r2SCAN gives CuZn₃InS₅(010) (Cm, No. 8) an ionization potential (IP) of 5.2 eV.